First-principles data

At the r2SCAN meta-GGA level, orthorhombic AgAu (#51) (superlattice with a 1 + 1 repeat) shows a density of states within about 0.4 eV of the Fermi level of 0.270 states/eV per atom, a shear modulus (Hill average) of 29.73 GPa, a Young's modulus (Hill average) of 82.68 GPa, a Poisson's ratio (Hill average) of 0.391, a longitudinal speed of sound in a polycrystal of 3.375 km/s and a transverse speed of sound in a polycrystal of 1.430 km/s.